First-principles data

Formula  Space group  Functional  Result
Rb3CmF8  I4/mmm  DFT (r2SCAN)  total magnetization 5 μB per formula unit; μ_0M_s 0.25 T
monoclinic Ba2ZnGa3  Cm, no. 8  DFT (r2SCAN)  bulk resistivity times mean free path along the axis where the product is largest 27.6 ×10⁻¹⁶ Ω m²
orthorhombic Pd13Pt3  Amm2, no. 38  DFT (r2SCAN)  volume 15.0 Å³/atom
Ba3AgNb2O9  C2/m  DFT (r2SCAN)  volume 14.5 Å³/atom
orthorhombic BaAu2GeS4  C222_1, no. 20  DFT (r2SCAN)  bulk modulus B_0 34 GPa
Sr2Ti6O13  C2/m  r2SCAN+U  m*_DOS (electrons) 8.6 m₀; conduction-band effective DOS at 300 K 6.3e+20 per cm³; CB1–CB2 separation within the CBM spin channel 0.00 eV; m_h* 11 m₀; hole density-of-states effective mass 11 m₀; VB effective density of states at 300 K 9.6e+20 per cm³
YPd3Al2  P63/mmc  DFT (r2SCAN)  real dielectric function ε_1(633 nm) -2.2; ε_2 at 633 nm 7.4
tetragonal C20H20AgF6N4P  I-4, no. 82  r2SCAN+rVV10  average Ag Bader charge 0.61 e; average C Bader charge 0.19 e; average P Bader charge 4.00 e; average N Bader charge -1.31 e; average H Bader charge 0.09 e; average F Bader charge -0.83 e